Task: estimate the HSE06 ΔSCF on r²SCAN+rVV10 geometries result for a W atom (in F5W; bonded to 5 F, and to O of the surface) of the adsorbed product of the step O-H* + WF6 → O-WF5* + HF on GaAs(110), with one OH on each top Ga and one H on each top As (coverage 0.74 per nm²) (remark: not checked against measurements; the surface is metastable, as it has a lower form; the product may have lower forms; less sure, as electrons probably drifted into a level that the hole pulls down; less sure for a transition metal in a compound).
Answer: W 4f7/2 BE shift from W with 6 bonded F neighbors in WF6 vapor -4.70 eV